Computed values

bilayer of a-HfO2 on top of a-InGa3Zn2O8, O atom (bonded to 1 H at 0.98 Å and 2 Hf at 2.22 to 2.40 Å; bonded to the added H; 0.7 Å into the amorphous InGa3Zn2O8 from the interface) at interstitial H (charge +1; 0.9 Å into the amorphous InGa3Zn2O8 from the interface) in a stack / HSE06 ΔSCF (remark: atoms' shifts narrowly missed their lab check; one small model of the interface) / E_B − ⟨E_B⟩ for O 1s (average taken inside the amorphous InGa3Zn2O8 without the defect): 0.71 eV
tetragonal hafnium(IV) silicate (I41/amd, tetragonal), silicon–hydrogen defect pair (Si_{Hf}–H_{i}), charge +1, atom: O with 2 Si at 1.67 to 1.69 Å and 1 Hf at 2.19 Å, 1.7 Å from the defect / HSE06 ΔSCF on r2SCAN geometries (remark: such values missed their lab check) / binding-energy shift of the O 1s photoemission peak from its position in the defect-free material: 1.83 eV
non-crystalline In–Ga–Zn oxide with [In]:[Ga]:[Zn] = 1:4:1, O atom (of a hydroxyl; neighbours Ga at 1.87 Å (which has 4 O), In at 2.24 Å (6 O), Zn at 2.49 Å (4 O); H at 0.973 Å; 0.97 Å from the defect) at interstitial H (charge +1; as a hydroxyl; nearest metals Ga at 2.3 Å, Ga at 2.6 Å, In at 2.7 Å, Zn at 3.0 Å and Ga at 3.2 Å) / LAK ΔSCF on r2SCAN geometries (remark: a learned potential made the glass; without the cell's charged background, about 0.2 eV higher per unit of positive charge) / oxygen 1s core-level binding energy minus its mean value in the film without defects: 2.28 eV
bare hexagonal La2O3(0001), O atom (bonded to C; O-C 1.15 Å) of intact adsorbed Mo(CO)6, coverage 0.83 per nm² / r2SCAN ΔSCF on r2SCAN+rVV10 geometries (remark: not checked against measurements; a bond of the surface opens; a little less sure, as it converged slowly) / core-level O 1s binding-energy shift relative to O bonded to C in gaseous hexacarbonylmolybdenum: -2.42 eV / final-state (screening) part of the O 1s shift (relative to O bonded to C in gaseous hexacarbonylmolybdenum): -1.05 eV
amorphous Al2O3 on amorphous In3GaZn2O8, O atom (bonded to 3 Al at 1.77 to 1.81 Å; 2.7 Å from the defect's centre; 1.1 Å into the amorphous Al2O3 from the interface) at an O vacancy (charge +2; 1.1 Å into the amorphous In3GaZn2O8 from the interface) in a stack / HSE06 ΔSCF (remark: atoms' shifts narrowly missed their lab check; one small model of the interface; includes a wider rearrangement of the stack) / ΔBE (O 1s, same atom, with defect minus without): 0.89 eV
non-crystalline In–Ga–Zn oxide with [In]:[Ga]:[Zn] = 1:1:2, O atom (neighbours Zn at 1.87 Å (which has 3 O), Zn at 1.94 Å (4 O), Zn at 1.94 Å (5 O); 3.26 Å from the defect) at an O vacancy holding one H (charge -1; as H on metal; the missing O was bonded to 2 In and 2 Zn; nearest metals Zn at 1.7 Å, Zn at 2.0 Å, In at 2.1 Å, In at 2.1 Å and In at 3.1 Å) / HSE06 ΔSCF on r2SCAN geometries (remark: not checked against measurements; a learned potential made the glass; it may ionize in a larger cell; metals trap two of the electrons, and in HSE06 such forms are almost never as stable as charge +1; without the cell's charged background, about 0.2 eV higher per unit of positive charge) / oxygen 1s core-level binding energy minus its mean value in the film without defects: -1.15 eV
Ge(110)–GeO2 interface, O atom (bonded to 2 Ge at 1.74 to 1.77 Å with an angle of 132°; 3.3 Å from the defect's centre; 0.6 Å into the amorphous GeO2 from the interface) at a Ge dangling bond (backed by three Ge) (charge 0; spin moment 1 μB; 0.9 Å into the Ge from the interface) in a stack / r2SCAN ΔSCF on HSE06 geometries (remark: atoms' shifts narrowly missed their lab check; one small model of the interface; the mean of any spin-split line) / ΔBE (O 1s, same atom, with defect minus without): -0.05 eV
monoclinic zirconium(IV) oxide (P21/c, monoclinic), hafnium–tantalum defect pair (HfZr–TaZr), charge +1, atom: O with 1 Ta at 2.07 Å, 2 Zr at 2.18 to 2.32 Å and 1 Hf at 2.29 Å, 2.1 Å from the defect / HSE06 ΔSCF on r2SCAN geometries (remark: such values missed their lab check) / ΔE_B(O 1s) relative to the same site in the perfect lattice: 0.44 eV / O 1s core-level shift with respect to the site-averaged pristine bulk value: 0.69 eV
SiO2 on 4H-SiC(0001) and (000-1), O atom (bonded to 3 Si at 1.82 to 1.90 Å; 2.6 Å from the defect's centre; 0.4 Å into the 4H-SiC from the interface at the C face (000-1) of 4H-SiC) at a Si vacancy (charge +2; 1.4 Å into the 4H-SiC from the interface at the C face (000-1) of 4H-SiC) in a stack / HSE06 ΔSCF (remark: atoms' shifts narrowly missed their lab check; one small model of the interface; atoms move off their sites; includes this model's interface dipole) / E_B − ⟨E_B⟩ for O 1s (average taken inside the amorphous SiO2 without the defect): 2.07 eV
am-Ta2O5 with a surface OH concentration of 4.7 per nm², O atom (in C4H13N2OTi; bonded to H and Ti; donating an H bond to O) of the adsorbed product of the step O-Ti(NMe2)3* + H2O → O-Ti(NMe2)2(OH)* + HNMe2 (earlier: Ti(NMe2)4 binds at O-H and loses NMe2 as HNMe2), coverage 0.79 per nm² / HSE06 ΔSCF on r2SCAN+rVV10 geometries (remark: not checked against measurements; one small patch, and a learned potential made the glass; the surface is metastable, as it has a lower form; the product may have lower forms) / O 1s binding energy shift relative to O bonded to 2 H in gas-phase H2O: -4.22 eV
(100)-oriented orthorhombic Hf0.5Zr0.5O2 on amorphous Al2O3, added O atom (bonded to 1 O at 1.45 Å and 1 Al at 1.81 Å with an angle of 96°; 4.1 Å into the amorphous Al2O3 from the interface) at interstitial O (charge 0; 4.1 Å into the amorphous Al2O3 from the interface) in a stack / PBEsol ΔSCF on HSE06 geometries (remark: atoms' shifts narrowly missed their lab check; one small model of the interface; the alloy is an ordered stand-in; a lower structure may be missing; includes this model's interface dipole) / O 1s binding-energy shift relative to the defect-free orthorhombic Hf0.5Zr0.5O2 mean line: 2.14 eV / initial-state contribution to the O 1s core-level shift, referenced to the mean line in defect-free orthorhombic Hf0.5Zr0.5O2: 1.41 eV / core-hole screening contribution to the O 1s BE shift, referenced to the average over interior sites of defect-free o-Hf0.5Zr0.5O2: 0.73 eV
pair of (001) TiN electrodes separated by amorphous HfO2 and amorphous SiO2 (stack enriched in O by 1.7 atoms/nm²), added O atom (bonded to 5 Ti at 2.08 to 2.24 Å; in the electrode's outer plane against the amorphous HfO2) at O on N's site (in the electrode's outer plane against the amorphous HfO2) in a stack / PBEsol ΔSCF on r2SCAN geometries (remark: atoms' shifts narrowly missed their lab check; one small model of the interface; the stack has a lower, rebuilt form; the shift's zero is unsure by a few tenths of an eV) / O 1s core-level shift relative to the mean binding energy 3 to 5.5 Å from the metal in defect-free amorphous HfO2: -0.50 eV / O 1s ΔBE, initial-state part (ref. mean line 3–5.5 Å from the metal in defect-free a-HfO2): 0.32 eV / screening part of the O 1s XPS chemical shift, measured from the mean line position 3–5.5 Å away from the metal in amorphous HfO2 with the defect absent: -0.82 eV
Ge(001)–Al2O3 interface, O atom (bonded to 2 Al at 1.88 to 1.93 Å and 1 Ge at 1.89 Å; 3.4 Å from the defect's centre; 1.2 Å into the amorphous Al2O3 from the interface) at a Ge dangling bond (backed by three Ge) with N in place of the Ge (charge 0; 1.1 Å into the Ge from the interface) in a stack / HSE06 ΔSCF (remark: atoms' shifts narrowly missed their lab check; one small model of the interface) / ΔBE (O 1s, same atom, with defect minus without): -0.15 eV
Si(001)–SiO2 interface, O atom (bonded to 2 Si at 1.61 to 1.62 Å with an angle of 136°; 3.6 Å from the defect's centre; 0.3 Å into the Si from the interface) at B on Si's site with added H (charge 0; 3.5 Å into the Si from the interface) in a stack / HSE06 ΔSCF (remark: atoms' shifts narrowly missed their lab check; one small model of the interface) / ΔBE (O 1s, same atom, with defect minus without): 0.10 eV
amorphous HfO2 on amorphous In2O3, O atom (bonded to 1 Al at 1.82 Å and 2 In at 2.09 to 2.28 Å; bonded to the added Al; 3.2 Å into the amorphous In2O3 from the interface) at Al on In's site with added H (charge +3; 4.1 Å into the amorphous In2O3 from the interface) in a stack / PBEsol ΔSCF on HSE06 geometries (remark: atoms' shifts narrowly missed their lab check; one small model of the interface; includes a wider rearrangement of the stack) / E_B − ⟨E_B⟩ for O 1s (average taken inside the amorphous In2O3 without the defect): 0.24 eV / O 1s core-level shift in the initial-state approximation, relative to the average for atoms inside the amorphous In2O3 in the absence of the defect: -0.10 eV / final-state relaxation component of the oxygen 1s photoemission shift from the average line inside the amorphous In2O3 before the defect is introduced: 0.34 eV
SiO2 on Si0.5Ge0.5(001) strained to Si, O atom (bonded to 2 Si at 1.63 to 1.64 Å with an angle of 134°; 4.0 Å from the defect's centre; 2.6 Å into the amorphous SiO2 from the interface) at an O vacancy (charge 0; 5.6 Å into the amorphous SiO2 from the interface) in a stack / PBEsol ΔSCF on HSE06 geometries (remark: atoms' shifts narrowly missed their lab check; one small model of the interface; the alloy is an ordered stand-in) / E_B − ⟨E_B⟩ for O 1s (average taken inside the amorphous SiO2 without the defect): -0.09 eV / O 1s core-level shift in the initial-state approximation, relative to the average for atoms inside the amorphous SiO2 in the absence of the defect: 0.28 eV / final-state relaxation component of the oxygen 1s photoemission shift from the average line inside the amorphous SiO2 before the defect is introduced: -0.37 eV
amorphous In-Zn mixed oxide with a molar In-to-Zn ratio of 1:2, O atom (of a hydroxyl; neighbours Zn at 2.00 Å (which has 4 O), Zn at 2.03 Å (4 O), Zn at 2.13 Å (4 O); H at 0.970 Å; 0.97 Å from the defect) at interstitial H (charge -1; as a hydroxyl; nearest metals Zn at 2.3 Å, In at 2.4 Å, Zn at 2.5 Å, Zn at 2.6 Å and In at 3.1 Å) / LAK ΔSCF on r2SCAN geometries (remark: a learned potential made the glass; it may ionize in a larger cell; metals trap two of the electrons, and in HSE06 such forms are almost never as stable as charge +1; includes a lasting rearrangement of the glass; without the cell's charged background, about 0.2 eV higher per unit of positive charge) / oxygen 1s core-level binding energy minus its mean value in the film without defects: 2.13 eV
bilayer of a-HfO2 on top of a-InGaZn4O7, O atom (bonded to 1 H at 1.00 Å, 1 Zn at 1.99 Å and 1 In at 2.08 Å; bonded to the added H; 2.1 Å into the amorphous InGaZn4O7 from the interface) at N on O's site with added H (charge +6; 4.0 Å into the amorphous InGaZn4O7 from the interface) in a stack / HSE06 ΔSCF (remark: atoms' shifts narrowly missed their lab check; one small model of the interface; includes a wider rearrangement of the stack; an unsure alignment; atoms move off their sites) / ΔBE (O 1s, same atom, with defect minus without): 1.91 eV
TiN(001)–amorphous SiO2–TiN(001) junction with O added at an areal density of 1.7 nm⁻², O atom (bonded to 1 Si at 1.62 Å, 1 Al at 1.82 Å and 1 Ti at 2.23 Å; bonded to the added Al; 2.2 Å into the amorphous SiO2 from the electrode's outer plane) at Al on N's site (2.0 Å into the amorphous SiO2 from the electrode's outer plane) in a stack / r2SCAN ΔSCF (remark: atoms' shifts narrowly missed their lab check; one small model of the interface; atoms move off their sites) / ΔBE (O 1s, same atom, with defect minus without): 1.13 eV
bilayer of a-Al2O3 on top of a-SiO2, O atom (bonded to 2 Al at 1.68 to 1.74 Å with an angle of 125°; 2.1 Å from the defect's centre; 1.7 Å into the amorphous Al2O3 from the interface) at an O vacancy (charge +2; 0.5 Å into the amorphous Al2O3 from the interface) in a stack / r2SCAN ΔSCF on HSE06 geometries (remark: atoms' shifts narrowly missed their lab check; one small model of the interface; includes a wider rearrangement of the stack) / E_B − ⟨E_B⟩ for O 1s (average taken inside the amorphous Al2O3 without the defect): -0.98 eV
amorphous HfO2 on amorphous InGaZnO4, O atom (bonded to 1 Ga at 1.86 Å and 2 Hf at 2.02 to 2.13 Å; 0.7 Å into the amorphous HfO2 from the interface) in a stack / HSE06 ΔSCF (remark: atoms' shifts narrowly missed their lab check; one small model of the interface) / O 1s core-electron binding energy shift (ΔCEBE), with the a-HfO2 interior average set to zero: 1.08 eV
cubic yttrium sesquioxide, hafnium–vacancy defect pair (HfY–VO), charge +1, on the Y site with 6 O at 2.25 to 2.33 Å, atom: O with 1 Hf at 2.09 Å and 3 Y at 2.30 to 2.37 Å, 2.1 Å from the defect / r2SCAN ΔSCF (remark: such values missed their lab check) / binding-energy shift of the O 1s photoemission peak from its position in the defect-free material: 0.54 eV / initial-state term of ΔE_B(O 1s) (defective minus perfect crystal): 0.68 eV / final-state term of the O 1s CLS (referenced to the defect-free bulk): -0.14 eV
SiO2 on Si0.75Ge0.25(110) biaxially strained to the Si lattice constant, O atom (bonded to 2 Si at 1.62 to 1.66 Å with an angle of 142°; 3.3 Å from the defect's centre; 0.9 Å into the amorphous SiO2 from the interface) at a Si dangling bond (backed by three Si, a centre of the Pb family) (charge 0; spin moment 1 μB; 0.8 Å into the Si0.75Ge0.25 from the interface) in a stack / PBEsol ΔSCF on HSE06 geometries (remark: atoms' shifts narrowly missed their lab check; one small model of the interface; the mean of any spin-split line) / E_B − ⟨E_B⟩ for O 1s (average taken inside the amorphous SiO2 without the defect): -0.94 eV
amorphous Ga-Zn mixed oxide with a molar Ga-to-Zn ratio of 2:1, O atom (neighbours Ga at 1.89 Å (which has 4 O), Ga at 1.95 Å (5 O), Zn at 2.08 Å (4 O), Ga at 2.09 Å (4 O); 3.67 Å from the defect) at an O vacancy holding two H (charge 0; as two H on metals; the missing O was bonded to 2 Ga and 2 Zn; nearest metals Zn at 1.7 Å, Ga at 2.0 Å, Ga at 2.2 Å, Zn at 2.4 Å and Zn at 3.5 Å) / r2SCAN ΔSCF (remark: not checked against measurements; a learned potential made the glass) / oxygen 1s core-level binding energy minus its mean value in the film without defects: 0.27 eV